DFT results

compound; system; theory; remark; (+/-) transition level below the conduction band [eV]
nitrogen substituting for oxygen in amorphous InGaZnO4 with a low density of 5.53 g/cm³; O site with Zn–O = 1.96 Å and In–O = 2.05, 2.07 Å before defect formation; HSE06 (relaxed in HSE06); "a learned potential made the glass; not checked against measurements, and a related check on crystals missed; the RPA puts such levels lower in energy; one site in one model; includes a lasting rearrangement of the glass"; 1.09